First-principles data

Crystal & Case & Theory & Density of states within about 0.2 eV of the Fermi level [states/eV per atom] \\
\hline
IrRhZnSn & thin film exposing the (110) face, about 9 Å thick & rev-vdW-DF2 & 0.566 \\